crystal, case, functional, remark, result
"C diffusion along the coincident-site Rh(111)/TaN(0001) heterointerface (Ta-terminated, WC-type TaN)", "surface cell ratio 16:13, misorientation 13.9°, ε1 = 1.5% and ε2 = 1.5% in TaN", DFT (PBEsol), the same calculation in r2SCAN missed its lab check; an idealized interface, energy difference between interstitial C and the most stable state of C there 0.00 eV
B diffusion along the Σ9 (221)[1-10] symmetric tilt grain boundary in bcc Mo, -, RPBE, the same calculation in r2SCAN missed its lab check, "sum of migration energy along [1-10] and any defect formation energy 1.38 eV; sum of migration energy along [11-4] and any defect formation energy 2.02 eV; activation energy difference relative to bulk diffusion, along the easiest direction 0.18 eV; segregation-corrected activation energy difference, Qgb + E_seg − Q_bulk (easiest direction) -2.42 eV"
bare Co(0001) slab, "intact adsorbed NMe3, adsorbate coverage of 1.19 per nm²", r²SCAN on r²SCAN+rVV10 geometries, -, work function of the adsorbate-covered surface 3.71 eV
"ZnO (wurtzite), Cd content 8.33% of cation sites", "(0001) film with εxx = εyy = -3% in the film plane, one Zn44Cd4O48 SQS supercell, all dipoles reversed together via the layered hexagonal structure", r²SCAN+rVV10, -, transition-state volume per cation 23.76 Å3; c/a at the transition state 1.741; computed Eg (at the transition state) 1.00 eV
an O vacancy near the interface of orthorhombic Hf0.5Zr0.5O2(100) on amorphous Al2O3, "0.8 Å into the orthorhombic Hf0.5Zr0.5O2 from interface 1, at a site bonded to 1 Al + 1 Hf + 1 Zr", HSE06 hybrid DFT, one site in one model; this method missed its lab check, "+1/0 CTL referenced to the VBM of amorphous Al2O3 4.32 eV; Ec − E(+1/0), amorphous Al2O3 1.12 eV"
single Re atom on freestanding 1H-WSe2 monolayer with two adjacent Se vacancies in the top Se layer, -, HSE06+rVV10 on r²SCAN+rVV10 geometries, not checked against measurements; assumes that the spin changes freely; leaving the opening costs more, "through-layer migration barrier for an atom landing on the upper face, relative to its landing site 1.64 eV; penetration barrier from below, relative to the landing site 1.15 eV"
"(0001) surface of fluorinated α-Al2O3, 10.2 F atoms/nm²", "reaction Al(OiPr)* + F* + iPrOH(g) → Al(OiPr)2* + HF(g) at a top Al atom (originally bonded to 3 F and 3 O), rebuilt surface, 1.37 nm² simulation cell", RPBE//r²SCAN+rVV10, "not checked against measurements; the surface has many rebuilt forms, and lower ones may exist", ligand uptake energy (negative = exothermic) 0.38 eV
"free-standing Hf0.5Zr0.5O2 slab (parent phase: monoclinic P21/c, orientation: (010), cation layers: 5)", "Hf/Zr/Hf/Zr plane sequence, bare faces", one-shot HSE06 on r²SCAN+rVV10 orbitals and geometries, this method missed its lab check; the k-mesh can miss a band edge, depth of the bulk valence band maximum below the average of the two surface vacuum levels 8.87 eV